1. marokite (Mn2CaO4): r2SCAN+U maximum local moment m_max 3.30 μB, magnetisation μ_0M 0.00 T, energy gain of the FM state over the most stable alternative spin configuration -33 meV per magnetic atom; vs experimental value: ordered moment = 3.6 μB (orthorhombic, for Mn, 4.2 K)
2. W9Ti2CsSi22N44 [Pm]: r²SCAN theoretical density 4.96 g/cm3, atomisation energy per atom 6.20 eV atom⁻¹, DOS at E_F 0.074 per eV per atom
3. Rh3Y [P6_3/mmc]: r²SCAN net spin moment 0.00 Bohr magnetons per atom
4. In5Te6 [C2/m], H_i: r2SCAN+rVV10 H binding energy (one added atom) -0.85 eV, ΔV_rel(H_i) 8.2 Å^3, M_tot(host cell + one H atom) − M_tot(host cell) 0.00 μB
5. Sr2Pt2Al [P21/c]: r²SCAN net spin moment 0.00 Bohr magnetons per atom
6. Mg3HfBe2B26 [P-1]: r²SCAN compression modulus 177 GPa
7. Sc4Zr11GeS30 [C2/m]: r²SCAN shear modulus of elasticity 21 GPa, E 53 GPa
8. TiBaO3 [C222_1], (110) slab: r²SCAN E_vac − E_VBM 4.41 eV
9. BeSiN2 [P-4m2], (112) slab: r²SCAN surface energy γ 2.71 J/m^2
10. Mg2Ti3Ga2C2 [P-3m1]: r²SCAN formation energy from the elements -0.62 eV atom⁻¹
11. Al8F25 [P-42m], (102) slab: r²SCAN surface energy γ 0.89 J/m^2
12. ZnCs4Se4 [P2_1/m], (100) slab: r2SCAN+rVV10 surface energy γ 0.22 J/m^2
13. In3Pt2 [P-3m1], V_Pt^×, Pt-rich growth conditions: r²SCAN energy of formation 0.20 eV
14. SnTlNaO4 [Pnma]: r²SCAN formation energy from the elements -1.46 eV atom⁻¹
15. AuPdNb6 [Pm-3], (110) slab: r²SCAN surface energy γ 2.56 J/m^2
16. Cu2MoO4 [I41/amd]: r2SCANh calculated band gap 2.41 eV